We ran PBEsol on Ba₄GeP in P4/mmm and found that its density of states N(E) averaged over approximately E_F ± 0.4 eV is 0.642 states/eV per atom, its polycrystalline shear modulus in the Voigt-Reuss-Hill approximation is 9.92 GPa, its polycrystalline Young's modulus (Hill) is 26.54 GPa, its elastic stiffness c11 is 41.09 GPa, its elastic stiffness c12 is 26.96 GPa and its elastic stiffness c13 is 13.50 GPa.